near-interface V_Si in a SiO2/Si0.75Ge0.25(001) stack (Si0.75Ge0.25 strained to Si), 8.9 angstroms inside the Si0.75Ge0.25 from interface 2, at a site with 1 Ge and 3 Si bonds by DFT-HSE06 (remark: one site in one model; a nearby site is lower; a lower state of another sort isn't counted; not converged with the cell's size; this method missed its lab check) -> Fermi level position above the Si0.75Ge0.25 VBM where the stable charge state changes between 0 and -1 0.48 eV, trap level (0/-1) below E_C of Si0.75Ge0.25 0.44 eV, thermodynamic transition level ε(0/-1) relative to the valence band maximum of amorphous SiO2 4.90 eV, E_c − E(0/-1), amorphous SiO2 2.57 eV, Fermi level position above the Si0.75Ge0.25 VBM where the stable charge state changes between -1 and -2 0.59 eV, trap level (-1/-2) below E_C of Si0.75Ge0.25 0.32 eV